[r2SCAN] LuNaK2F6 [I4/m]: V/N = 15.9 A^3/atom
[LDA] Cu3AsO2Se2 [C2] (remark: doubtful: it includes the strain energy of another functional's geometry): E_f = -0.47 eV atom⁻¹